Simulation summary

adsorbed CF4 on Si(111):H with every surface Si site bearing one H, molecular adsorbate, areal density 0.87 nm⁻² | rev-vdW-DF2//r2SCAN+rVV10 (remark: not checked against measurements) | adsorption energy (negative if bound): -0.11 eV
Ti(NEt2)4 adsorbed on hydroxylated α-Al2O3(0001), with 15.3 bridging OH per nm², molecular adsorbate, areal density 0.73 nm⁻² | r2SCAN+rVV10 (remark: not checked against measurements) | adsorption energy (negative if bound): -1.22 eV
adsorbed NH on clean CoSi2(111) with a Si–Co–Si triple layer as the outermost layer, molecular adsorbate, areal density 0.91 nm⁻² | r2SCAN+rVV10 (remark: not checked against measurements; a bond of the surface opens) | adsorption energy (negative if bound): -4.84 eV
adsorbed Mo(CO)6 on amorphous SiO2 at an OH coverage of 4.1 groups per nm², molecular adsorbate, areal density 0.69 nm⁻² | RPA@PBEsol//r2SCAN+rVV10 (remark: not checked against measurements; one small patch, and a learned potential made the glass; the surface is metastable, as it has a lower form) | adsorption energy (negative if bound): -0.58 eV